Computed values

Q: What does r2SCAN meta-GGA give for CaAuIn2 (Cmcm)?
A: The phonon-limited resistivity at 300 K along the most conductive direction (r2SCAN) is 13.36 uOhm cm, the ρ_max/ρ_min over crystal directions in r2SCAN is 1.39, the r2SCAN electron-phonon resistivity at 77 K in the Ziman approximation is 3.08 uOhm cm, the temperature coefficient of the phonon-limited resistivity at 300 K in r2SCAN is 0.346 % per K, the r2SCAN Drude scattering time τ at 300 K is 15.4 fs and the Drude plasma frequency calculated with r2SCAN is 4.58 eV.

Q: What does r2SCAN meta-GGA give for PtAlO2 (#166)?
A: The phonon-limited resistivity at 300 K along the most conductive direction (r2SCAN) is 3.18 uOhm cm, the ρ_max/ρ_min over crystal directions in r2SCAN is 150.51, the r2SCAN electron-phonon resistivity at 77 K in the Ziman approximation is 0.82 uOhm cm, the temperature coefficient of the phonon-limited resistivity at 300 K in r2SCAN is 0.363 % per K, the electron mean free time in the Drude model at 300 K is 43.8 fs and the Drude plasma frequency calculated with r2SCAN is 4.85 eV.

Task: estimate the r2SCAN meta-GGA result for BaPdP (#187).
Answer: phonon-limited resistivity at 300 K along the most conductive direction (r2SCAN) 20.09 uOhm cm, ρ_max/ρ_min over crystal directions in r2SCAN 28.16, r2SCAN electron-phonon resistivity at 77 K in the Ziman approximation 5.15 uOhm cm, temperature coefficient of the phonon-limited resistivity at 300 K in r2SCAN 0.36 % per K, r2SCAN Drude scattering time τ at 300 K 8.4 fs and Drude plasma frequency calculated with r2SCAN 4.43 eV

Q: What does r2SCAN meta-GGA give for CaIrSi3 (#107)?
A: The phonon-limited resistivity at 300 K along the most conductive direction (r2SCAN) is 28.07 uOhm cm.

Task: estimate the r2SCAN meta-GGA result for Sr2IrH6 (#225).
Answer: phonon-limited resistivity at 300 K along the most conductive direction (r2SCAN) 21.42 uOhm cm

Q: What does r2SCAN meta-GGA give for NbGa3 (I4/mmm)?
A: The phonon-limited resistivity at 300 K along the most conductive direction (r2SCAN) is 23.62 uOhm cm, the ρ_max/ρ_min over crystal directions in r2SCAN is 1.03, the Ziman resistivity ρ_e-ph at T = 77 K is 2.97 uOhm cm, the temperature coefficient of the phonon-limited resistivity at 300 K in r2SCAN is 0.38 % per K, the r2SCAN Drude scattering time τ at 300 K is 45.0 fs and the Drude plasma frequency calculated with r2SCAN is 2.14 eV.

Q: What does r2SCAN meta-GGA give for CaYH4 (#123)?
A: The phonon-limited resistivity at 300 K along the most conductive direction (r2SCAN) is 25.08 uOhm cm, the ρ_max/ρ_min over crystal directions in r2SCAN is 1.21, the Ziman resistivity ρ_e-ph at T = 77 K is 3.97 uOhm cm, the temperature coefficient of the phonon-limited resistivity at 300 K in r2SCAN is 0.424 % per K, the r2SCAN Drude scattering time τ at 300 K is 12.2 fs and the Drude plasma frequency calculated with r2SCAN is 3.76 eV.

Q: What does r2SCAN meta-GGA give for CaTi2N3 (#71)?
A: The phonon-limited resistivity at 300 K along the most conductive direction (r2SCAN) is 32.70 uOhm cm.

Q: What does r2SCAN meta-GGA give for Y3InN (#221)?
A: The phonon-limited resistivity at 300 K along the most conductive direction (r2SCAN) is 25.14 uOhm cm, the ρ_max/ρ_min over crystal directions in r2SCAN is 1, the r2SCAN electron-phonon resistivity at 77 K in the Ziman approximation is 3.23 uOhm cm, the temperature coefficient of the phonon-limited resistivity at 300 K in r2SCAN is 0.39 % per K, the r2SCAN Drude scattering time τ at 300 K is 19.7 fs and the Drude plasma frequency calculated with r2SCAN is 3.14 eV.

Q: What does r2SCAN meta-GGA give for LaGaSi (I41md)?
A: The phonon-limited resistivity at 300 K along the most conductive direction (r2SCAN) is 58.65 uOhm cm, the ρ_max/ρ_min over crystal directions in r2SCAN is 1.21, the Ziman resistivity ρ_e-ph at T = 77 K is 10.35 uOhm cm, the temperature coefficient of the phonon-limited resistivity at 300 K in r2SCAN is 0.364 % per K, the r2SCAN Drude scattering time τ at 300 K is 14.8 fs and the Drude plasma frequency calculated with r2SCAN is 2.30 eV.

Task: estimate the r2SCAN meta-GGA result for NbGaGe (#43).
Answer: phonon-limited resistivity at 300 K along the most conductive direction (r2SCAN) 20.17 uOhm cm, ρ_max/ρ_min over crystal directions in r2SCAN 1.05, r2SCAN electron-phonon resistivity at 77 K in the Ziman approximation 2.93 uOhm cm, temperature coefficient of the phonon-limited resistivity at 300 K in r2SCAN 0.367 % per K, r2SCAN Drude scattering time τ at 300 K 12.7 fs and Drude plasma frequency calculated with r2SCAN 4.33 eV

Task: estimate the r2SCAN meta-GGA result for ZrCuGa2 (P4/mmm).
Answer: phonon-limited resistivity at 300 K along the most conductive direction (r2SCAN) 14.27 uOhm cm, ρ_max/ρ_min over crystal directions in r2SCAN 1.37, r2SCAN electron-phonon resistivity at 77 K in the Ziman approximation 3.06 uOhm cm, temperature coefficient of the phonon-limited resistivity at 300 K in r2SCAN 0.355 % per K, r2SCAN Drude scattering time τ at 300 K 10.8 fs and Drude plasma frequency calculated with r2SCAN 5.10 eV